Calculated properties

Calculations on triclinic Li3AlMo2O14As2 (No. 2) with r2SCAN meta-GGA yield a magnetic moment of 0.00 μB/atom. Calculations on rhombohedral Sr3Al2O6 (strontium aluminum oxide) (No. 166) with r2SCAN meta-GGA yield a magnetic moment of 0.00 μB/atom.